{"compound": "Al2 Cu1 F2 O7 Si2", "space_group": "No. 62", "system": "point defect V_Al^0, Al-rich", "method": "DFT (r2SCAN)", "remark": "ends as Cu on Al's site beside a vacancy of Cu", "E_f [eV]": 13.04}
{"compound": "Ca1 Sr2 Zn1", "space_group": "No. 99", "method": "DFT (r2SCAN)", "closest Sr–Sr contact distance [Å]": 3.91}
{"compound": "Mo2 Nb1 V5", "space_group": "No. 139", "method": "DFT (r2SCAN)", "stiffness coefficient c44 [GPa]": 41.1, "stiffness coefficient c66 [GPa]": 44.3}
{"compound": "ZrAuIn", "space_group": "F-43m", "method": "DFT (r2SCAN)", "polaron mass for holes [m0]": 1.1}
{"compound": "FeNi5Zn4", "space_group": "P4/mmm", "method": "r2SCAN with spin–orbit coupling", "magnetocrystalline anisotropy constant [MJ/m³]": -0.21, "anisotropy energy E_ani [meV per magnetic atom]": -0.050}
{"compound": "Mg3 Pd1 Pt2", "space_group": "No. 65", "method": "DFT (r2SCAN)", "platinum electric field gradient (V_zz) [×10²¹ V/m²]": 15.9, "(V_xx − V_yy)/V_zz at the Pt site": 0.02}
{"compound": "Cu1 Gd1 O1 Se1", "space_group": "No. 129", "method": "r2SCAN with spin–orbit coupling", "orbital magnetic moment of gadolinium with spins along c [μB]": 0.019, "orbital magnetic moment of gadolinium with spins along the a axis [μB]": 0.017}
{"compound": "Ba2HgThS5", "space_group": "Cmc21", "method": "r2SCAN+rVV10", "mercury electric field gradient (V_zz) [×10²¹ V/m²]": 45.7, "(V_xx − V_yy)/V_zz at the Hg site": 0.40, "absolute value of eQV_zz/h at the mercury nucleus [MHz]": 427, "Hg NQR frequency ν_NQR (highest line) [MHz]": 219}
{"compound": "Au1 Fe1 Pt2", "space_group": "No. 166", "method": "r2SCAN with spin–orbit coupling", "magnetocrystalline anisotropy constant [MJ/m³]": -0.21, "anisotropy energy E_ani [meV per magnetic atom]": -0.081}
{"compound": "Ag1 S4 Ti2", "space_group": "No. 12", "method": "DFT (r2SCAN)", "Curie temperature T_C [K]": 23, "magnetic ordering temperature in the mean-field approximation [K]": 46, "paramagnetic Curie–Weiss temperature [K]": 46, "spin wave (SW) bandwidth W_SW [meV]": 213}
{"compound": "Ce1 Cs3 Pu2 Se6", "space_group": "No. 12", "method": "r2SCAN+rVV10 shifted to the HSE06 gap", "calculated absorption edge offset above E_g [eV]": 0.28, "photon energy hν at the 10 per micron onset of direct absorption [eV]": 3.80, "direct absorption coefficient at 589 nm [per μm]": 0.00, "limiting efficiency of a 0.5-micrometre-thick solar cell based on the direct absorption spectrum [%]": 5.8}
{"compound": "Cs1 Ho1 S2", "space_group": "No. 166", "system": "holes", "method": "r2SCAN with spin–orbit coupling", "thermoelectric power at 300 K and a carrier density of 1e+21 cm⁻³ [uV/K]": 73}
{"compound": "Cr1 Ru4 Ti5", "space_group": "No. 123", "method": "r2SCAN with spin–orbit coupling", "magnetocrystalline anisotropy constant [MJ/m³]": -0.035, "anisotropy energy E_ani [meV per magnetic atom]": -0.031}
{"compound": "zircon-type ZrSiO4", "space_group": "No. 141", "system": "vacancy-mediated S diffusion on the O sublattice, neutral charge state", "method": "DFT (r2SCAN)", "remark": "only the highest hops were relaxed with spin polarisation", "E_m (along [1 1 -1] and possibly other directions) [eV]": 3.90}
{"compound": "Al2Se3 (aluminum selenide)", "space_group": "No. 9", "system": "point defect Mn_Al, Wyckoff position 4a at (0, 0.07, 0), chemical potentials most favourable to the defect", "method": "r2SCAN with HSE06 band edges", "defect formation enthalpy with the Fermi energy at midgap [eV]": -0.01}
{"compound": "Al1 Co1 Cu2 O7 Sr2", "space_group": "No. 46", "method": "DFT (r2SCAN)", "paramagnetic Curie–Weiss temperature [K]": -102, "max. magnon speed [km s⁻¹]": 19, "spin-wave velocity along the slowest direction [km s⁻¹]": 7.2}